DFT results

At the transition-state theory on rev-vdW-DF2//r2SCAN+rVV10 level, the reaction [C4H9S]* + MoO2Cl2 → Cl* + [C4H9S]MoO2Cl* at a full inhibitor layer of butanethiol (bound by BuSH + OH* → C4H9S* + H2O; 3.8 per nm²), less one molecule per cell, on hydroxyl-covered (-111) face of monoclinic-phase HfO2 with 2.3 singly coordinated and 2.3 bridging OH species per nm² (1.31 nm² cell, gas at 10 Pa) (remark: not checked against measurements; from a constrained structure, not a true saddle; with estimated vibrations) shows an Arrhenius activation energy of the reaction from the adsorbed state at 400 °C of 0.91 eV, a log10(k/s⁻¹) from the adsorbed state at 400 °C of 6.4 and a log10 of the site-normalized forward reaction rate in s⁻¹ at 400 °C, treating the reaction as irreversible of 4.0.

At the transition-state theory on optB88-vdW//r2SCAN+rVV10 level, the reaction Mo(cht)(CO)3 → Mo(cht)(CO)2* + CO* (Mo(cht)(CO)3 = tricarbonyl(cycloheptatriene)molybdenum) at a full inhibitor layer of aniline (bound by aniline → C6H6N* + ½ H2; 2.7 per nm²) on clean (110) surface of tungsten (1.48 nm² cell, gas at 10 Pa) (remark: not checked against measurements; from a constrained structure, not a true saddle; with estimated vibrations) shows an Arrhenius activation energy of the reaction from the adsorbed state at 250 °C of 0.10 eV, a log10(k/s⁻¹) from the adsorbed state at 250 °C of 8.8, a log10(k_−1/s⁻¹) for the reverse step at 250 °C of 3.8 and a log10 of the site-normalized forward reaction rate in s⁻¹ at 250 °C, treating the reaction as irreversible of 2.3.

According to transition-state theory on rev-vdW-DF2//r2SCAN+rVV10, the reaction Ru(acac)2(CO)2 → Ru(acac)2(CO)* + CO* (Ru(acac)2(CO)2 = bis(acetylacetonato)dicarbonylruthenium) at a full inhibitor layer of acetic acid (bound by AcOH → C2H3O2* + ½ H2; 7.6 per nm²), less one molecule per cell, on bare Ru(0001) (1.57 nm² cell, gas at 10 Pa) (remark: not checked against measurements; a higher saddle may lie on the way; from a constrained structure, not a true saddle; the inhibitors move aside, over an unknown barrier; the top may be a constrained point on the way into the layer; with estimated vibrations) has an Arrhenius activation energy of the reaction from the adsorbed state at 250 °C of 2.31 eV, a log10(k/s⁻¹) from the adsorbed state at 250 °C of -10.9, a log10(k_−1/s⁻¹) for the reverse step at 250 °C of 7.0 and a log10 of the site-normalized forward reaction rate in s⁻¹ at 250 °C, treating the reaction as irreversible of -19.3.

At the transition-state theory on r2SCAN+rVV10 level, the reaction [C8H18O3P]* + Mo(CO)6 → [C8H18O3P]Mo(CO)5* + CO at a full inhibitor layer of octylphosphonic acid (bound by OctPO3H2 + NH2* → PC8H18O3* + NH3; 4.3 per nm²) on amorphous Si3N4 with 4.3 NH2 and 4.3 NH per 100 Å² of surface (1.16 nm² cell, gas at 10 Pa) (remark: not checked against measurements; from a constrained structure, not a true saddle; its edge-sharing tetrahedra may be unusually reactive; one patch of a glass that a learned potential made; the slab has a lower form; with estimated vibrations) shows an Arrhenius activation energy of the reaction from the adsorbed state at 250 °C of 4.40 eV, a log10 of the prefactor of the reaction from the adsorbed state in s⁻¹ at 250 °C of 12.2, a log10(k/s⁻¹) from the adsorbed state at 250 °C of -30.1 and a log10 of the reaction probability per surface collision at 250 °C of -42.9.

At the transition-state theory on optB88-vdW//r2SCAN+rVV10 level, the reaction SiH(NMe2)3 → Si(NMe2)3* + H* (SiH(NMe2)3 = tris(dimethylamino)silane) at a full inhibitor layer of butanethiol (bound by BuSH → C4H9S* + ½ H2; 6.1 per nm²) on clean (111) surface of copper (1.48 nm² cell, gas at 10 Pa) (remark: not checked against measurements; a structure isn't fully relaxed; a surface atom is drawn up, over an unknown barrier; from a constrained structure, not a true saddle; its electronic state is in doubt; with estimated vibrations) shows an Arrhenius activation energy of the reaction from the adsorbed state at 250 °C of 3.62 eV, a log10(k/s⁻¹) from the adsorbed state at 250 °C of -22.8 and a log10 of the reaction probability per surface collision at 250 °C of -36.0.

According to transition-state theory on rev-vdW-DF2//r2SCAN+rVV10, the reaction O-H* + ZrCp(NMe2)3 → O-Zr(C5H5)(NMe2)2* + HNMe2 (ZrCp(NMe2)3 = (cyclopentadienyl)tris(dimethylamido)zirconium) at a full inhibitor layer of (dimethylamino)trimethylsilane (bound by SiMe3(NMe2) + H* → SiC3H9* + C2H7N; 2.8 per nm²), less one molecule per cell, on amorphous SiO2 film surface with an areal OH density of 4.1/nm² (1.45 nm² cell, gas at 10 Pa) (remark: not checked against measurements; an unconfirmed saddle; one patch of a glass that a learned potential made; the slab has a lower form; with estimated vibrations) has an Arrhenius activation energy of the reaction from the adsorbed state at 250 °C of 0.17 eV, a log10(k/s⁻¹) from the adsorbed state at 250 °C of 10.1, a log10(k_−1/s⁻¹) for the reverse step at 250 °C of 11.7 and a log10 of the reaction probability per surface collision at 250 °C of -3.3.

According to transition-state theory on optB88-vdW//r2SCAN+rVV10, the reaction MoF6 → MoF4* + F* + F* at a full inhibitor layer of butylphosphonic acid (bound by BuPO3H2 → PC4H10O3* + ½ H2; 5.9 per nm²) on clean (110) surface of molybdenum (1.54 nm² cell, gas at 10 Pa) (remark: not checked against measurements; a higher saddle may lie on the way; an inhibitor lifts off the surface, over an unknown barrier; each molecule is taken to wait as the bound ion; from a constrained structure, not a true saddle; includes a rearrangement of the surface; the adsorbed precursor is ionized, so this holds only at about one per cell; the inhibitors move aside, over an unknown barrier; the top may be a constrained point on the way into the layer; with estimated vibrations) has an Arrhenius activation energy of the reaction from the adsorbed state at 400 °C of 3.22 eV, a log10(k/s⁻¹) from the adsorbed state at 400 °C of -11.8 and a log10 of the site-normalized forward reaction rate in s⁻¹ at 400 °C, treating the reaction as irreversible of -13.1.

At the transition-state theory on optB88-vdW//r2SCAN+rVV10 level, the reaction C6H5S* + H2 → PhSH + H* at a full inhibitor layer of benzenethiol (bound by PhSH → C6H5S* + ½ H2; 2.8 per nm²) on bare (100) face of TiN (1.78 nm² cell, gas at 10 Pa) (remark: r2SCAN+rVV10 missed its lab check on layers' densities and losses) shows an Arrhenius activation energy of the reaction from the adsorbed state at 250 °C of 0.91 eV, a log10(k/s⁻¹) from the adsorbed state at 250 °C of 3.9, a log10(k_−1/s⁻¹) for the reverse step at 250 °C of 12.3 and a log10 of the reaction probability per surface collision at 250 °C of -19.3.

At the transition-state theory on optB88-vdW//r2SCAN+rVV10 level, the reaction Ru(PhEt)(Et-chd) → Ru(PhEt)* + Et-chd (Ru(PhEt)(Et-chd) = (1-ethyl-1,4-cyclohexadiene)(ethylbenzene)ruthenium) on bare amorphous Al2O3 surface (1.11 nm² cell, gas at 10 Pa) (remark: r2SCAN+rVV10 missed its lab check on sticking probabilities; a higher saddle may lie on the way; a lower path may exist; crowded by its periodic images; includes a rearrangement of the surface; one patch of a glass that a learned potential made; the saddle may be that of another motion) shows an Arrhenius activation energy of the reaction from the adsorbed state at 250 °C of 1.79 eV and a log10(k/s⁻¹) from the adsorbed state at 250 °C of -1.5.

At the transition-state theory on rev-vdW-DF2//r2SCAN+rVV10 level, the reaction O-H* + Hf(OtBu)4 → O-Hf(OtBu)3* + tBuOH (Hf(OtBu)4 = tetrakis(tert-butoxo)hafnium) on amorphous InGaZnO4 film surface with an areal OH density of 6.9/nm² (2.33 nm² cell, gas at 10 Pa) (remark: this method missed its lab check on sticking probabilities; includes a rearrangement of the surface; one patch of a glass that a learned potential made; the adsorbed molecule has a nearly broken bond; the slab has a lower form) shows an Arrhenius activation energy of the reaction from the adsorbed state at 250 °C of 0.12 eV and a log10(k/s⁻¹) from the adsorbed state at 250 °C of 10.6.

At the transition-state theory on HSE06-D3(BJ)//r2SCAN+rVV10 level, the reaction Ru(tmm)(CO)3 → Ru(tmm)(CO)2* + CO (Ru(tmm)(CO)3 = tricarbonyl(trimethylenemethane)ruthenium) at a full inhibitor layer of aniline (bound by aniline + OH* → C6H6N* + H2O; 2.7 per nm²) on a-MoO3 surface (4.1 OH nm⁻²) representing the native oxide of molybdenum (1.46 nm² cell, gas at 10 Pa) (remark: not checked against measurements; from a constrained structure, not a true saddle; one patch of a glass that a learned potential made; with estimated vibrations) shows an Arrhenius activation energy of the reaction from the adsorbed state at 250 °C of 1.84 eV, a log10(k/s⁻¹) from the adsorbed state at 250 °C of -3.7, a log10(k_−1/s⁻¹) for the reverse step at 250 °C of 7.8 and a log10 of the reaction probability per surface collision at 250 °C of -14.0.